With harmonic transition-state theory on optB88-vdW//rev-vdW-DF2, we obtain for the reaction CH* + O* → OH* + C* on Ru(0001) (remark: the same calculation in rev-vdW-DF2 missed its lab check on barriers) a 200 °C forward rate constant per site at unit coverages, log10(k/s⁻¹) of -6.5, a 300 °C forward rate constant per site at unit coverages, log10(k/s⁻¹) of -3.0, a 400 °C forward rate constant per site at unit coverages, log10(k/s⁻¹) of -0.6 and a log10 of the reverse rate constant in s⁻¹ at 300 °C, per site at unit coverages of 3.8.

With harmonic transition-state theory on rev-vdW-DF2, we obtain for BH₂OH* dissociation into BH₂* and OH* on Mo(111) (remark: this method missed its lab check on barriers) a log10 k_fwd (s⁻¹) at 200 °C of 9.9, a log10 k_fwd (s⁻¹) at 300 °C of 10.5, a log10 k_fwd (s⁻¹) at 400 °C of 10.9, a log10 of the reverse rate constant in s⁻¹ at 300 °C, per site at unit coverages of 5.9 and a log10 of the reactive sticking coefficient at 300 °C of 0.0.